Computed values

short-circuited NbN(111)/Hf<sub>0.5</sub>Zr<sub>0.5</sub>O<sub>2</sub>(001)/NbN(111) capacitor with a polar Pca2_1 film and Nb-terminated electrodes, 8 cation planes thick, ordered alloy, rock-salt NbN strained to fit the film, abrupt single-domain model, polarization counted from cubic fluorite, at the interface that the polarization points away from by r2SCAN+rVV10 (remark: not checked against measurements; an electrode reconstructed) -> areal density of contacts from the film's Hf to the electrode's Nb 11.4 per nm², shortest length of contacts from the film's Hf to the electrode's Nb 3.01 Å, mean length of contacts from the film's Hf to the electrode's Nb 3.41 Å